Simulation summary

- carbon [Immm]: phonons at Γ and the response to a field (r2SCAN+rVV10) total (electronic + ionic) dielectric constant passed to AMSET 5.4, polar phonon effective energy ħω_eff 81 meV
- β-gallium oxyhydroxide [Pmn2_1]: phonons at Γ and the response to a field (r2SCAN+rVV10) total (electronic + ionic) dielectric constant passed to AMSET 11.7, polar phonon effective energy ħω_eff 78 meV
- BiScS3 [R3c]: phonons at Γ and the response to a field (r2SCAN+rVV10) total (electronic + ionic) dielectric constant passed to AMSET 37.2, polar phonon effective energy ħω_eff 32 meV
- Mg2GaPN4 [Pmn2_1]: phonons at Γ and the response to a field (r2SCAN) total (electronic + ionic) dielectric constant passed to AMSET 8.7, polar phonon effective energy ħω_eff 91 meV